{"formula": "orthorhombic Pd₅CuGa₆", "sg": "Cmmm, No. 65", "case": "(010) slab, 13.0 Å thick", "xc": "HISS", "work function [eV]": 4.86}
{"formula": "hexagonal Ta₄CN₃", "sg": "P6̄m2, No. 187", "case": "(112̄0) slab, 4.4 Å thick", "xc": "hybrid DFT (HSE06)", "work function [eV]": 4.15}
{"formula": "orthorhombic WPt₂", "sg": "Immm, No. 71", "case": "(010) slab, 7.9 Å thick", "xc": "hybrid DFT (HSE06)", "work function [eV]": 5.07}
{"formula": "monoclinic AuAsTe", "sg": "C2/m, No. 12", "case": "(100) slab, 11.5 Å thick", "xc": "vdW-DF3-opt1", "remark": "doubtful", "work function [eV]": 4.59}
{"formula": "hexagonal SrAuBi", "sg": "P6₃mc, No. 186", "case": "(112̄0) slab, 12.1 Å thick", "xc": "DFT (LDA)", "work function [eV]": 3.44}
{"formula": "ScHfSn", "sg": "P4/nmm", "case": "(100) surface, 8.4 Å film", "xc": "DFT-PBEsol", "work function [eV]": 3.79}
{"formula": "Hf₄Se", "case": "(100)-oriented film, approx. thickness 8 Å, Zr instead of the outermost Hf", "xc": "DFT (LDA)", "work function [eV]": 3.14}
{"formula": "Co4CuSe8", "sg": "F-43m", "case": "(001) surface, 14.6 Å film", "xc": "hybrid DFT (HSE06)", "work function [eV]": 5.87}